First-principles data

[PBEsol at r2SCAN's lattice] cubic yttrium sesquioxide (space group Ia-3), zirconium–hydrogen complex (Zr_{Y}–H_{i}), charge -1, C1 symmetry: average distance between the defect H atom and 4 neighboring Y atoms = 2.309 Å